Simulation summary

Crystal; Space group; System; Method; Remark; Defect formation enthalpy ΔHf [eV]
monoclinic Ca3Ir2B; C2/c; neutral antisite Ca on the Ir sublattice, 24-site supercell, all Δμ = 0 relative to the elemental phases; r²SCAN-L; doubtful: it includes the strain energy of another functional's geometry; 3.3
triclinic ordered PtSe1.5Te0.5; P1; neutral Pt monovacancy (next to 4 Se and 2 Te), 36-site supercell, all Δμ = 0 relative to the elemental phases; rev-vdW-DF2; doubtful: it includes the strain energy of another functional's geometry; 1.9
orthorhombic ordered YSc1.5In1.5N4; Cmm2; neutral N monovacancy (next to 1 In, 3 Sc and 2 Y), 32-site supercell, all Δμ = 0 relative to the elemental phases; DFT-PBEsol; -; 3.2
MnPt12In3; P4/mmm; neutral In vacancy (site 2 of 2), 32-atom cell, from the pure elements; DFT (r2SCAN); doubtful: it includes the strain energy of another functional's geometry; 2.5
orthorhombic ordered In0.4Al0.6As0.6Sb0.4; Imm2; neutral Sb monovacancy (next to 4 In), 50-site supercell, all Δμ = 0 relative to the elemental phases; DFT (r2SCAN); -; 1.2
tetragonal Ta2W2Ru; I4/mmm; neutral Ru monovacancy, 25-site supercell, all Δμ = 0 relative to the elemental phases; MS2; doubtful: it includes the strain energy of another functional's geometry; 2.6
monoclinic ordered Mg0.5Zn1.5SiO4; C2; neutral Si monovacancy, 28-site supercell, all Δμ = 0 relative to the elemental phases; PET-OMat-S+D3(BJ) (machine-learned potential); -; 14.6
tetragonal SrCa6Mg2; P4/mmm; neutral Ca monovacancy (site 2 of 3), 36-site supercell, all Δμ = 0 relative to the elemental phases; hybrid DFT (HSE06); doubtful: it includes the strain energy of another functional's geometry; 0.9